Task: estimate the r2SCAN meta-GGA result for an O atom (bonded to 2 Ga and 1 Zn; 2.53 Å from the defect) at interstitial H (charge -1; as H on metal; nearest metals Ga at 1.7 Å, Zn at 1.7 Å, Zn at 2.8 Å, Ga at 3.1 Å and Zn at 3.2 Å) in InGaZnO₄ in the amorphous state (remark: such values missed their lab check; a learned potential made the glass; usually not the lowest form at this charge).
Answer: ¹⁷O quadrupolar coupling constant C_Q 6.36 MHz and quadrupolar asymmetry 0.54